First-principles data

clean, 2×1-reconstructed (001) face of silicon, band of the wag of AsH2 bonded to Ge (one mode per cell) at the reacting site after the step AsH3(g) → AsH2* + H* (at neighbouring atoms of two dimers in one row (bare Ge and bare Ge)), 2.4 nm² supercell / PBEsol (remark: not checked against measurements; the product may have lower forms) / infrared intensity per cell for polarization perpendicular to the surface: 3.9 km/mol
low-cristobalite SiO<sub>2</sub>(101) (single-silanol coverage: 4.9 nm⁻²), band of the symmetric Si-O stretch of O bonded to two Si (mixed with the motion of the slab's own bonds; skeletal bend at Si bonded to C and three O; one mode per cell) at the reacting site after the step O-H* + SiPh(OMe)3 → O-SiPh(OMe)2* + MeOH, 1.6 nm² supercell / rev-vdW-DF2 (remark: not checked against measurements; the product may have lower forms; less sure, as it couples to atoms that were held) / infrared intensity per cell for polarization perpendicular to the surface: 0.1 km/mol